α-cristobalite SiO2(101) with 4.9 single silanols per nm², band of the O-H stretch of weakly hydrogen-bonded OH bonded to Si (2 modes per cell) at the reacting site before the step O-SiMe3* + [AlMe2(OiPr)]2 → O-Al2Me3(OiPr)2* + SiMe4 (earlier: SiMe3(NMe2) binds at O-H and loses NMe2 as HNMe2), 1.6 nm² cell; r2SCAN+rVV10 (remark: not checked against measurements); IR intensity per cell from the dynamic dipole normal to the surface: 4.1 km/mol
hydroxylated m-HfO2(-111) with 2.3 terminal and 2.3 bridging OH groups per nm², band of the Ti-Cl stretch of Cl bonded to Ti (mixed with the antisymmetric Hf-O stretch of O bonded to three Hf and Ti; antisymmetric Hf-O stretch of OH bonded to two Hf; one mode per cell) at the reacting site after the step O-H* + TiCl4 → O-TiCl3* + HCl, 1.3 nm² cell; rev-vdW-DF2 (remark: not checked against measurements; the product may have lower forms; less sure, as it couples to atoms that were held); IR intensity per cell from the dynamic dipole normal to the surface: 35 km/mol
(0001) surface of β-Si3N4 bearing 6.0 NH2 and 6.0 NH per square nanometer, band of the Si-N stretch of NH bonded to Mo and Si (mixed with the Si-N stretch of NH2 bonded to Si; Mo-N stretch of NH bonded to Mo and Si; one mode per cell) at the reacting site after the step N-H* + Mo(NtBu)2(NMe2)2 → N-Mo(NtBu)2(NMe2)* + HNMe2, 1.5 nm² cell; rev-vdW-DF2 (remark: not checked against measurements; the product may have lower forms); IR intensity per cell from the dynamic dipole normal to the surface: 210 km/mol
hydroxylated α-Al2O3(0001), with 15.3 bridging OH per nm², band of the O-H stretch of hydrogen-bonded OH bonded to two Al (2 modes per cell) at the reacting site before the step O-H* + (O)2MoF4* → (O)3MoF3* + HF (earlier: MoF6 binds at O-H and loses F as HF, then the grafted group loses F as HF to another O-H), 1.4 nm² cell; rev-vdW-DF2 (remark: not checked against measurements); IR intensity per cell from the dynamic dipole normal to the surface: 51 km/mol
otherwise H-covered Si(110), band of the twist of GeH2 bonded to Ge and Si (one mode per cell) at the reacting site after the step Ge2H6(g) → Ge2H5* + H* (at two bonded surface atoms (bare Si and bare Si)), 1.3 nm² cell; r2SCAN+rVV10 (remark: not checked against measurements; the product may have lower forms); IR intensity per cell from the dynamic dipole normal to the surface: 11 km/mol
Ru(0001) + 1/4 ML O (hcp hollows, 2×2), band of the Mo-Cl stretch of Cl bonded to Mo and Ru (one mode per cell) at the reacting site after the step MoO2Cl2 → MoO2Cl* + Cl*, 1.0 nm² cell; DFT (PBEsol) (remark: not checked against measurements; the product may have lower forms); IR intensity per cell from the dynamic dipole normal to the surface: 0.5 km/mol
unpassivated Ge(100) reconstructed into asymmetric dimers with p(2×2) periodicity, band of the C-H stretch of CH2 bonded to C and N (the higher in wavenumber of 2 such; one mode per cell) at the reacting site after the step Hf(NEtMe)4 → Hf(NEtMe)3* + NEtMe*, 1.3 nm² cell; DFT (PBEsol) (remark: not checked against measurements; another conformer than in r2SCAN+rVV10; the product may have lower forms); IR intensity per cell from the dynamic dipole normal to the surface: 0.0 km/mol
bare Ir(111) surface, band of the Al-C stretch of CH3 bonded to Al (mixed with the rock of CH3 bonded to Al; one mode per cell) at the reacting site before the step Cl* + AlMe2* → AlMe2Cl (earlier: AlMe2Cl monomer dissociates at its bond to Cl), 1.0 nm² cell; r2SCAN+rVV10 (remark: not checked against measurements); IR intensity per cell from the dynamic dipole normal to the surface: 19 km/mol
amorphous InGaZnO4 with 6.9 OH per nm², band of the Ga-O stretch of O bonded to Ga and W (one mode per cell) at the reacting site before the step O-H* + O-WF5* → (O)2WF4* + HF (earlier: WF6 binds at O-H and loses F as HF), 1.2 nm² cell; rev-vdW-DF2 (remark: not checked against measurements; one small patch, and a learned potential made the glass; less sure, as it couples to atoms that were held); IR intensity per cell from the dynamic dipole normal to the surface: 10 km/mol